[r²SCAN] Ca9Bi3N2 (space group P-3m1), (0001) surface: surface energy per unit area = 0.63 J/m²
[r²SCAN] PdPt₈(411) (space group No. 139): surface energy per unit area = 1.85 J/m²
[r²SCAN] BiSc₃Te₂(011̄5) (space group No. 166): surface energy per unit area = 0.67 J/m²
[r²SCAN] Fe₈Al₂Ge(101̄) (space group No. 12): surface energy per unit area = 2.04 J/m²
[r²SCAN] Zr₂AlC MAX phase(101̄1) (space group No. 194): surface energy per unit area = 1.91 J/m²
[r²SCAN] K₂SiN₂(100) (space group No. 72): surface energy per unit area = 0.36 J/m²
[r²SCAN] Nb4NiGe (space group P4/mcc), (201) surface, no spin: surface energy per unit area = 2.50 J/m²
[r²SCAN] NbSiO4 (space group I41/amd), (110) surface: surface energy per unit area = 1.12 J/m²
[r²SCAN] Nb₄Ru(022̄1) (space group No. 166): surface energy per unit area = 2.72 J/m²
[r2SCAN+rVV10] Sn₃WO₆(112̄0) (space group No. 173): surface energy per unit area = 0.23 J/m²
[r²SCAN] KAg₃Al₂(530) (space group No. 63): surface energy per unit area = 0.74 J/m²
[r²SCAN] MnIr₈(411) (space group No. 139): surface energy per unit area = 2.78 J/m²
[r2SCAN+rVV10] chalcopyrite AgInSe₂(110) (space group No. 122): surface energy per unit area = 0.45 J/m²
[r²SCAN] Sc₆VO₁₂(101̄1) (space group No. 148): surface energy per unit area = 0.96 J/m²
[r²SCAN] MgPd₆Ga(010) (space group No. 65): surface energy per unit area = 1.46 J/m²
[r²SCAN] TiPd₂Al₃(001) (space group No. 123): surface energy per unit area = 1.96 J/m²
[r²SCAN] PbY₂Te₄(101) (space group No. 62): surface energy per unit area = 0.37 J/m²
[r2SCAN+rVV10] BeCdSn₂P₄(103) (space group No. 82) (remark: may be polar): surface energy per unit area = 0.98 J/m²
[r²SCAN] FeCo₂B(201) (space group No. 62): surface energy per unit area = 2.63 J/m²
[r2SCAN+D4] SiS (space group Pnma), (101) surface: surface energy per unit area = 0.15 J/m²
[r²SCAN] SrPtIn₄(021) (space group No. 63): surface energy per unit area = 0.82 J/m²
[r²SCAN] Ti₃GaN(100) (space group No. 221): surface energy per unit area = 1.66 J/m²
[r²SCAN] ZnBe₃Se₄(112̄0) (space group No. 160): surface energy per unit area = 0.44 J/m²
[r²SCAN] MnAu₃Al(101̄) (space group No. 11): surface energy per unit area = 1.04 J/m²
[r²SCAN] BaLaMgRuO₆(011̄5) (space group No. 146) (remark: may be polar): surface energy per unit area = 1.30 J/m²
[GGA-PBEsol] Zr₃AlO(211) (space group No. 221): surface energy per unit area = 1.66 J/m²
[r²SCAN] ordered ZnSnAs₀.₅P₁.₅(100) (space group No. 5) (remark: may be polar): surface energy per unit area = 1.00 J/m²
[r²SCAN] eulytite (Bi₄Si₃O₁₂), (110) surface plane: surface energy per unit area = 0.85 J/m²
[r²SCAN] CaZn₂As₂(101̄1) (space group No. 164): surface energy per unit area = 0.48 J/m²
[GGA-PBEsol] LaCuSi(202̄3) (space group No. 194): surface energy per unit area = 1.27 J/m²
[r²SCAN] Gd3YO6 (space group R-3), (12-32) surface: surface energy per unit area = 1.34 J/m²
[r²SCAN] Ho2CdTe4 (space group Fd-3m), (100) surface: surface energy per unit area = 0.44 J/m²